First-principles data

DFT (r2SCAN) predicts that Re6IrPd [No. 187] has a CIELAB lightness L* of 79, a CIELAB a* of 1, a b* value of -3 and a chroma C* of 4.

DFT (r2SCAN) gives Sc12Cu6Ga [No. 204] a CIELAB lightness L* of 80, a CIELAB a* of -3, a b* value of 7 and a chroma C* of 7.

DFT (r2SCAN) gives VNiPt [Pmmm] a CIELAB lightness L* of 84, a CIELAB a* of 0.00, a b* value of -2 and a chroma C* of 2.

DFT (r2SCAN) gives Hf2PdZn3 [No. 191] a CIELAB lightness L* of 78, a CIELAB a* of -1, a b* value of 3 and a chroma C* of 4.